Simulation summary

At the PBEsol on r²SCAN+rVV10 geometries level, Ruddlesden-Popper Sr2TiO4 ((001) film clamped to the lattice of SrRuO3, space group I4/mmm, the ideal Ruddlesden-Popper cell's axes a ≤ b) (remark: not checked against measurements) shows an average Born effective charge of Sr along the a axis of 2.37 e, an average Z*bb(Sr) of 2.37 e, an average c-axis Born charge of strontium of 2.72 e, an average Born effective charge of Ti along the a axis of 6.92 e, an average Z*bb(Ti) of 6.92 e and an average c-axis Born charge of titanium of 5.23 e.